Simulation summary

[r²SCAN+rVV10] Ag(001)–MnP-type PtSi(210) interface: W_sep = 2.06 J m⁻², work of adhesion (capped at twice the metal surface energy) = 2.06 J m⁻², contact angle = 54 degrees, separation between the metal and substrate slabs = 1.75 Å
[r²SCAN+rVV10 with HSE06 band edges] CrN(100) grown on Mg3NF3(100): valence band offset E_v(film) − E_v(substrate) = 2.12 eV, conduction band offset E_c(film) − E_c(substrate) = -1.74 eV
[r²SCAN] Si(001)/Ti5Si3(10-11) heterointerface with Bi atoms occupying Si sites, 1.69×10¹⁴ atoms/cm² (remark: another sort of site lies lower; the contact is strongly strained; a lone dopant may differ; an idealized interface; this method failed its lab check): E(Si site, interior of Si) − E(main interface site) = 0.79 eV, ΔE (substituting for Si in Si atomic layer 7, with respect to the main interfacial site) = 0.73 eV, site energy when replacing a host atom in the third silicon atomic layer, with the main interface site taken as zero = 0.00 eV, substitutional impurity energy in the second atomic plane of silicon, referenced to the principal interface site = 0.23 eV, E(Si site, 1st atomic layer of Si) − E(main interface site) = 0.13 eV, ΔE (substituting for Si in Ti5Si3 atomic layer 2, relative to the main interface site) = 0.39 eV
[HSE06+SOC] Si0.09375Ge0.90625/AlAs0.9375P0.0625 on GaAs(110): valence band offset E_v(first layer) − E_v(second layer) = 1.252 eV, calculated band gap of the first layer = 0.745 eV, calculated band gap of the second layer = 1.986 eV
[r²SCAN+rVV10] NbO(110)/ZnSnAs2(110) stack (remark: this method failed a lab check: work of separation): W_sep = 2.14 J m⁻²
[r²SCAN+rVV10 with HSE06 band edges] RuP2(101) grown on SiSe2(010): valence band offset E_v(film) − E_v(substrate) = 1.33 eV, conduction band offset E_c(film) − E_c(substrate) = -0.28 eV
[r²SCAN+rVV10 with HSE06 band edges] vertical WTe2/WSTe heterostructure of monolayers (remark: this method failed a lab check: barrier for holes): valence band offset E_v(bottom layer) − E_v(top layer) = 0.075 eV
[r²SCAN with hybrid band edges] a-Sc0.7Zr0.3ON0.43 on Ge (remark: a learned potential made the glass; this method failed its lab check): conduction-band offset ΔE_c (insulator relative to the semiconductor) = 1.889 eV, valence-band offset ΔE_v (hole barrier) = 1.379 eV
[r²SCAN+rVV10] ScAlN2(110)/Cu(110) stack (remark: this method missed its lab check): out-of-plane high-frequency dielectric constant of the film = 5.37
[r²SCAN+rVV10] Mo(110) on TiO2(101) (anatase structure): separation between the metal and substrate slabs = 1.70 Å
[r²SCAN+rVV10] AgAlS2(101)/orthorhombic BaTiO3(010) stack: W_sep = 1.16 J m⁻², shortest interfacial contact distance = 1.78 Å, interface dipole = 2.56 eV
[r²SCAN+rVV10] Zr(10-10)/Hf3Ge2(111) stack: W_sep = 3.72 J m⁻², shortest interfacial contact distance = 2.66 Å, work function difference (film minus the substrate) = -0.90 eV
[r²SCAN+rVV10 with HSE06 band edges] InSb(110) grown on TiO2(110) [P42/mnm]: valence band offset E_v(film) − E_v(substrate) = 2.98 eV
[r²SCAN with HSE06 band edges] HfGe on GaP(110) (remark: this method failed its lab check): φ_Bn = 0.98 eV, φ_Bp = 1.25 eV
[r²SCAN+rVV10] ferroelectric orthorhombic ZrO2(100)/Nb(100) stack (remark: an idealized interface; this method failed its lab check): reciprocal of the frozen-ion interface capacitance per unit area = -2.0 m²/F, interface contribution to EOT (frozen ions) = -0.7 Å
[r²SCAN] NiSi2(110)/Si(110) interface with interstitial O, 0.8×10¹⁴ atoms/cm² (remark: an idealized interface; this method failed its lab check): energy change on moving the impurity from bulk silicon to the interface = -0.04 eV, E(solute at interface) − E(solute in bulk NiSi2) = -1.49 eV, n-SBH shift relative to the undoped interface = -0.02 eV